PBEsol+D3(BJ) run on PbSiC2 in R3m, No. 160, (11-20) facet, 5.1 Å film (remark: doubtful: it includes the strain energy of another functional's geometry) finished: surface energy = 1.5 J/m²
DFT (PBEsol) run on TiSiC2 in R3m, No. 160, (11-20) facet, 7.9 Å film finished: ionization potential = 4.3 eV